* Ba2In5Ga3 (P-4m2), neutral Ga vacancy (4-fold site), 30-atom cell, from the pure elements: DFT (PBEsol) E_form 0.76 eV
* Zr4Ti3N7 (P-1), V_{Ti}^{0} (site 2 of 2), 28-atom cell, from the pure elements: DFT (LDA) (remark: doubtful: it includes the strain energy of another functional's geometry) E_form 3.91 eV
* SrRuIrO6 (P312), H_{i}^{0}, 27-atom cell, from the pure elements: SevenNet-l3i5 (machine-learned potential) E_form -0.83 eV
* LaScGa2 (Fm-3m), Sc_{La}^{0}, 32-atom cell, from the pure elements: rev-vdW-DF2 (remark: doubtful: it includes the strain energy of another functional's geometry) E_form 0.10 eV
* K4CdBr6 (R-3c), K_{i}^{0}, 44-atom cell, from the pure elements: DFT (LDA) (remark: doubtful: it includes the strain energy of another functional's geometry) E_form -0.36 eV
* Hf3MoC2Si2 (P3m1), neutral Si vacancy (next to 3 Hf and 3 Mo), 32-atom cell, from the pure elements: hybrid DFT (HSE06) (remark: doubtful: it includes the strain energy of another functional's geometry) E_form 2.38 eV
* Ca2Rh3As (R-3m), V_{Rh}^{0}, 24-atom cell, from the pure elements: SG4 (remark: doubtful: it includes the strain energy of another functional's geometry) E_form 1.28 eV
* Ti3Co2Ga3 (P31m), V_{Ga}^{0}, 24-atom cell, from the pure elements: DFT (PBEsol) E_form 2.70 eV
* LaHfP2 (R-3m), B_{i}^{0}, 28-atom cell, from the pure elements: TM (remark: doubtful: it includes the strain energy of another functional's geometry) E_form 1.49 eV
* RbZn2BO3Br2 (R32), neutral Zn-on-Br antisite, 36-atom cell, from the pure elements: r2SCAN+D3(BJ)-ATM (remark: doubtful: it includes the strain energy of another functional's geometry) E_form 4.89 eV
* Hf2PdNi3Al2 (P3m1), Ni_{Al}^{0} (next to 6 Ni), 32-atom cell, from the pure elements: DFT (r2SCAN) E_form 1.60 eV
* Pb7Se3Te4 (Cm), Te_{Pb}^{0} (site 7 of 7), 42-atom cell, from the pure elements: MACE-MPA-0 (machine-learned potential) E_form 1.49 eV